We ran HSE06 on r²SCAN geometries on an O atom (bonded to 2 In and 1 Ga; 2.67 Å from the defect) at an O vacancy holding one H (charge +1; as H on metal; the missing O was bonded to 1 In, 2 Ga and 1 Zn; nearest metals Ga at 1.8 Å, Zn at 2.1 Å, In at 2.3 Å, Ga at 2.3 Å and Ga at 3.4 Å) in amorphous InGaZnO4 (remark: such values missed their lab check; a learned potential made the glass) and found that its ¹⁷O quadrupolar coupling constant C_Q is 5.37 MHz.